Calculated properties

Q: What does GGA-PBE give for magnesium thallium carbide (MgTl$_{2}$C$_{2}$) (P-3m1, No. 164)?
A: The volume per atom is 18 Å3/atom.